Simulation summary

Task: estimate the BEEF-vdW on rev-vdW-DF2 geometries result for an ordered monolayer of the carboxylic acid C9H18O2 (R-COOH → RCOO* + ½ H2, R = octyl) on unmodified copper (111) (4.55 molecules per nm², 1 per cell) (remark: this kind of calculation missed its lab check; such changes were mostly too negative).
Answer: WF shift vs. uncoated substrate -0.87 eV

Task: estimate the rev-vdW-DF2 result for an ordered monolayer of the thiol C10H5F17S (R-SH → RS* + H*, R = 1H,1H,2H,2H-perfluorodecyl, H* on a surface anion) on bare α-Al2O3(0001) (3.41 molecules per nm², 2 per cell) (remark: this kind of calculation missed its lab check; such changes were mostly too negative).
Answer: change in work function after coating, taken as the vacuum-level step with band bending neglected 0.90 eV

Q: What does r2SCAN+rVV10 on rev-vdW-DF2 geometries give for an ordered monolayer of the thiol C6H6S (R-SH → RS* + H*, R = phenyl, H* on a surface anion) on clean (-111) surface of monoclinic HfO₂ (2.29 molecules per nm², 1 per cell) (remark: this kind of calculation missed its lab check; such changes were mostly too negative)?
A: The change in work function after coating, taken as the vacuum-level step with band bending neglected is -0.71 eV.